Computed values

orthorhombic cadmium stannate, C$_{O}$ (5-fold site), 1 of 16 replaced by r²SCAN => total spin moment per cell 2 Bohr magnetons
zircon-type ScVO4 (I41/amd), Re substituting for Sc, 1 in 6 by GGA-PBEsol (remark: doubtful: the moment doesn't fit the electron count, so bands are partly filled on this k-mesh) => total spin moment per cell 0.667 Bohr magnetons, largest local spin magnetic moment μ$_{spin}$ 0.297 Bohr magnetons
monoclinic MnHf$_5$Sb$_2$ (No. 15), neutral Mn$_{Sb}$, 32-atom simulation cell by GGA-PBEsol (remark: doubtful) => total spin moment per cell 2.211 Bohr magnetons
monoclinic GaCrF$_4$ (No. 15), Ge$_{Ga}$, 1 of 6 replaced by r²SCAN => total spin moment per cell 19 Bohr magnetons, largest local spin magnetic moment μ$_{spin}$ 2.724 Bohr magnetons
orthorhombic ordered In$_{0.25}$Al$_{0.75}$P$_{0.25}$As$_{0.75}$ (No. 25), Mg$_{In}$, 1 of 4 replaced by r2SCAN+rVV10 (remark: doubtful) => total spin moment per cell 0.227 Bohr magnetons, largest local spin magnetic moment μ$_{spin}$ 0.074 Bohr magnetons
In2GaAl5N8 (Cm), neutral N vacancy (site 3 of 8), 32-atom cell by r2SCAN+D3(BJ) (remark: doubtful: the moment doesn't fit the electron count, so bands are partly filled on this k-mesh) => total spin moment per cell 0.889 Bohr magnetons, largest local spin magnetic moment μ$_{spin}$ 0.049 Bohr magnetons
tetragonal SnIr$_2$U$_2$ (No. 127), neutral V$_{Sn}$, 30-atom simulation cell by GGA-PBEsol (remark: doubtful) => total spin moment per cell 9.131 Bohr magnetons
trigonal silicon carbide (SiC) (No. 156), Ni$_{Si}$ (site 5 of 5), 1 of 35 replaced by GGA-PBEsol => total spin moment per cell 2 Bohr magnetons, largest local spin magnetic moment μ$_{spin}$ 0.790 Bohr magnetons
MnTe (I-4m2), Se substituting for Te, 1 in 16 by r²SCAN => total spin moment per cell 0.000 Bohr magnetons, largest local spin magnetic moment μ$_{spin}$ 4.354 Bohr magnetons
rhombohedral CuCoF$_6$ (No. 148), Ni$_{Co}$, 1 of 4 replaced by r2SCAN+rVV10 (remark: doubtful) => total spin moment per cell 14.99 Bohr magnetons, largest local spin magnetic moment μ$_{spin}$ 3.212 Bohr magnetons
trigonal Cd$_6$STe$_5$ (No. 156), neutral V$_{Cd}$ (site 4 of 6), 36-atom simulation cell by r2SCAN+D3(BJ)-ATM (remark: doubtful: the moment doesn't fit the electron count, so bands are partly filled on this k-mesh) => total spin moment per cell 1.109 Bohr magnetons, largest local spin magnetic moment μ$_{spin}$ 0.193 Bohr magnetons
monoclinic WBa$_2$O$_3$F$_4$ (No. 9), P$_{O}$ (site 2 of 3), 1 of 12 replaced by MS-PBEl => total spin moment per cell 0.999 Bohr magnetons, largest local spin magnetic moment μ$_{spin}$ 0.347 Bohr magnetons
cubic lithium hexahydridoplatinate(IV) (Li$_2$PtH$_6$) (No. 225), In$_{Pt}$, 1 of 8 replaced by r²SCAN => total spin moment per cell 1 Bohr magnetons, largest local spin magnetic moment μ$_{spin}$ 0.122 Bohr magnetons
Rb2Cu2TiS4 (P42/mcm), Cd substituting for Cu, 1 in 8 by LDA (remark: doubtful: the run may have ended in a false, metastable or unconverged electronic or spin state) => total spin moment per cell 0.003 Bohr magnetons, largest local spin magnetic moment μ$_{spin}$ 0.001 Bohr magnetons
cubic lithium orthoniobate (Li$_3$NbO$_4$) (No. 217), Zn$_{Li}$, 1 of 12 replaced by GGA-PBEsol => total spin moment per cell 1 Bohr magnetons, largest local spin magnetic moment μ$_{spin}$ 0.257 Bohr magnetons
M-type lutetium tantalate (No. 15), P$_{O}$ (3-fold site), 1 of 16 replaced by r2SCAN+D3(BJ)-ATM => total spin moment per cell 1 Bohr magnetons, largest local spin magnetic moment μ$_{spin}$ 0.433 Bohr magnetons
B2 rhodium aluminide, Ru$_{Al}$, doped with 12.5% ruthenium by GGA-PBEsol (remark: doubtful) => total spin moment per cell 1.557 Bohr magnetons
hexagonal VNbNa$_2$S$_4$ (No. 187), Ti$_{V}$, 1 of 4 replaced by GGA-PBEsol (remark: doubtful) => total spin moment per cell 0.121 Bohr magnetons, largest local spin magnetic moment μ$_{spin}$ 0.031 Bohr magnetons
hexagonal ScRbSe$_2$O$_6$ (No. 186), Cl$_{O}$ (4-fold site), 1 of 24 replaced by GGA-PBEsol => total spin moment per cell 1 Bohr magnetons, largest local spin magnetic moment μ$_{spin}$ 0.173 Bohr magnetons
hexagonal AlNiY$_3$S$_7$ (No. 173), P$_{S}$ (site 3 of 3), 1 of 14 replaced by r²SCAN (remark: doubtful: two programs disagree under PBEsol) => total spin moment per cell 2.999 Bohr magnetons
zinc-blende ZnS (No. 216), Re$_{Zn}$, 1 of 16 replaced by GGA-PBEsol => total spin moment per cell 1 Bohr magnetons, largest local spin magnetic moment μ$_{spin}$ 0.459 Bohr magnetons
tetragonal RuPbBa$_2$O$_6$ (No. 87), neutral Pb$_{Ba}$, 30-atom simulation cell by HSE => total spin moment per cell 10.02 Bohr magnetons, largest local spin magnetic moment μ$_{spin}$ 1.973 Bohr magnetons
HgZn3O4 (Pmn21), N substituting for O (site 2 of 3), 1 in 16 by r2SCAN+D3(BJ) => total spin moment per cell 1 Bohr magnetons, largest local spin magnetic moment μ$_{spin}$ 0.468 Bohr magnetons
orthorhombic SnMgPAs (No. 24), Ge$_{As}$, 1 of 8 replaced by LDA (remark: doubtful) => total spin moment per cell 0.010 Bohr magnetons, largest local spin magnetic moment μ$_{spin}$ 0.003 Bohr magnetons
KAlS2 (C2), neutral K interstitial, 32-atom cell by BLYP (remark: doubtful: the moment doesn't fit the electron count, so bands are partly filled on this k-mesh) => total spin moment per cell 0.503 Bohr magnetons, largest local spin magnetic moment μ$_{spin}$ 0.010 Bohr magnetons
monoclinic V$_2$Sc$_2$O$_7$ (No. 12), Ti$_{Sc}$, 1 of 6 replaced by r²SCAN => total spin moment per cell 7 Bohr magnetons, largest local spin magnetic moment μ$_{spin}$ 0.987 Bohr magnetons
orthorhombic Al$_3$NP$_2$ (No. 44), Ge$_{N}$, 1 of 9 replaced by optB86b-vdW (remark: doubtful) => total spin moment per cell 0.001 Bohr magnetons, largest local spin magnetic moment μ$_{spin}$ 0.000 Bohr magnetons
monoclinic Bi$_2$Se$_3$O$_{10}$ (No. 15), Mg$_{Bi}$, 1 of 4 replaced by r2SCAN+rVV10 => total spin moment per cell 1 Bohr magnetons, largest local spin magnetic moment μ$_{spin}$ 0.179 Bohr magnetons
monoclinic ordered CdS$_{0.6}$Te$_{0.4}$ (No. 8), Sb$_{Te}$, 1 of 6 replaced by r²SCAN (remark: doubtful: the moment doesn't fit the electron count, so bands are partly filled on this k-mesh) => total spin moment per cell 0.667 Bohr magnetons, largest local spin magnetic moment μ$_{spin}$ 0.203 Bohr magnetons
AlN (Fm-3m), Zn substituting for Al, 1 in 16 by WC (remark: doubtful) => total spin moment per cell 0.001 Bohr magnetons, largest local spin magnetic moment μ$_{spin}$ 0.000 Bohr magnetons
orthorhombic SrCsCO$_3$F (No. 38), La$_{Sr}$, 1 of 4 replaced by GGA-PBEsol (remark: doubtful: it relaxed to a cell whose proportions differ from the given one's by over 8%) => total spin moment per cell 0.097 Bohr magnetons, largest local spin magnetic moment μ$_{spin}$ 0.093 Bohr magnetons
MnCa$_2$I$_6$, S$_{I}$ in a sheet, 1 of 24 replaced by r²SCAN => total spin moment per cell 19 Bohr magnetons, largest local spin magnetic moment μ$_{spin}$ 4.661 Bohr magnetons